Simulation summary

* CsCl-type LiHg, at the lattice parameters of LiIn: PBEsol mean distance to the nearest neighbour 2.892 Å, mean distance from the Hg site to its 8 nearest neighbours 2.892 Å
* monoclinic CdSnO2 (Pm, no. 6), at the lattice parameters of MgSnO2: PBE+D3(BJ) mean distance to the nearest neighbour 2.132 Å, mean distance from the Cd site to its 4 nearest neighbours 2.419 Å
* InGaZnO4 (R3m), +3% uniaxial strain along [0001], other dimensions held: PBEsol mean distance to the nearest neighbour 2.010 Å, shortest distance from In to its first shell of neighbours 2.210 Å, longest distance from In to its first shell of neighbours 2.211 Å
* monoclinic BaSrPd4Sb4 (C2/m, no. 12), at the lattice parameters of BaSrPd4As4: PBE mean distance to the nearest neighbour 2.710 Å, mean distance from the Sb site to its 5 nearest neighbours 2.621 Å
* trigonal Hg2ZnSTe2 (P3m1, no. 156), at the lattice parameters of Cd2ZnSTe2: PBE mean distance to the nearest neighbour 2.665 Å, mean distance from the Hg site to its 4 nearest neighbours 2.778 Å
* monoclinic CoPtAl5 (Cm, no. 8), at the lattice parameters of CoNiAl5: PBEsol mean distance to the nearest neighbour 2.499 Å, mean distance from the Pt site to its 12 nearest neighbours 2.722 Å
* In2Ga2P3Sb (Amm2), +3% biaxial strain in the (010) plane, other dimensions held: PBEsol mean distance to the nearest neighbour 2.509 Å, shortest distance from P to its first shell of neighbours 2.432 Å, longest distance from P to its first shell of neighbours 2.650 Å
* cubic Tl2SnCl6 (Fm-3m, no. 225), at the lattice parameters of K2SnCl6: r2SCAN mean distance to the nearest neighbour 2.688 Å, mean distance from the Tl site to its 12 nearest neighbours 3.544 Å
* In6TeS5, atomically thin sheet, +1.5% uniaxial strain along the shortest lattice vector, other dimensions fixed: PBEsol mean distance to the nearest neighbour 2.548 Å, height between the outermost atoms 5.465 Å, shortest distance from S to its first shell of neighbours 2.512 Å, longest distance from S to its first shell of neighbours 2.542 Å
* orthorhombic VWN2 (Pmm2, no. 25), -2.4% axial strain along [001] at fixed cross-section: r2SCAN mean distance to the nearest neighbour 2.098 Å, shortest distance from V to its first shell of neighbours 2.087 Å, longest distance from V to its first shell of neighbours 2.107 Å
* trigonal TeSe (P3_221, no. 154), +1.6% (0001) biaxial strain, out-of-plane dimension fixed: PBE+D3(BJ) mean distance to the nearest neighbour 2.672 Å, shortest distance from Te to its first shell of neighbours 2.672 Å, longest distance from Te to its first shell of neighbours 2.672 Å
* rhombohedral CuGaHfTiO6 (R3, no. 146), at the lattice parameters of CuAlHfTiO6: PBE mean distance to the nearest neighbour 1.937 Å, mean distance from the Ga site to its 6 nearest neighbours 2.012 Å